When a sheet of SnSb2Te4 is calculated with LDA (remark: doubtful: it includes the strain energy of another functional's geometry), the enthalpy of formation is -0.1 eV/atom.
When rhombohedral InGaSbBi (space group R3m) (2 + 2 superlattice) is calculated with PBEsol, the enthalpy of formation is 0.0 eV/atom.
We ran PBEsol on monoclinic Au2CuPdIn3Sn (space group Pm) (2 + 2 superlattice) (remark: doubtful: it includes the strain energy of another functional's geometry) and found that its enthalpy of formation is -0.2 eV/atom.
When beta-W-type InNb3 is calculated with PBE (remark: doubtful: it includes the strain energy of another functional's geometry), the enthalpy of formation is 0.0 eV/atom.
We ran PET-OMat-S (machine-learned potential) on monoclinic CeYCu2Zn2P4 (space group Pm) (1 + 1 superlattice) and found that its enthalpy of formation is -0.8 eV/atom.
When tetragonal Sr2MgZnF8 (space group P4/mmm) (1 + 1 superlattice) is calculated with SevenNet-l3i5 (machine-learned potential), the enthalpy of formation is -3.3 eV/atom.
We ran PET-OMat-S (machine-learned potential) on Cs2Sn2IBr4Cl (space group P4/mmm) (1 + 1 superlattice) and found that its enthalpy of formation is -1.4 eV/atom.
We ran PBEsol+D3(BJ) on orthorhombic InGa2N3 (space group Imm2) (remark: doubtful: it includes the strain energy of another functional's geometry) and found that its enthalpy of formation is -0.4 eV/atom.
When Al2Ga2P3As (space group Amm2) (1 + 1 superlattice) is calculated with AM05 (remark: doubtful: it includes the strain energy of another functional's geometry), the enthalpy of formation is -0.4 eV/atom.
When cubic SrF2 (space group Fm-3m) is calculated with PBE, the enthalpy of formation is -3.9 eV/atom. In the lab, SrF2 (Fm-3m) shows a formation enthalpy of -1217 kJ/mol (fluorite).
We ran LDA on rhombohedral Pb2ZrRuO6 (space group R3m) (remark: doubtful: it includes the strain energy of another functional's geometry) and found that its enthalpy of formation is -2.1 eV/atom.
When monoclinic TaAsP (space group P2/c) (2 + 2 superlattice) is calculated with PET-OMAD-S (machine-learned potential), the enthalpy of formation is -0.6 eV/atom.
When SrNaHg2 (space group Fm-3m) is calculated with r2SCAN+SOC (remark: doubtful: it includes the strain energy of another functional's geometry), the enthalpy of formation is -0.5 eV/atom.
When a sheet of TaS2 is calculated with PBE+D3(BJ), the enthalpy of formation is -1.1 eV/atom.
We ran r²SCAN on Co3Ir (space group P63/mmc) (remark: doubtful: it includes the strain energy of another functional's geometry) and found that its enthalpy of formation is 0.0 eV/atom.
When monoclinic CuAgAl2Se4 (space group Pc) (2 + 2 superlattice) is calculated with PET-MAD-S 1.6 (machine-learned potential), the enthalpy of formation is -0.7 eV/atom.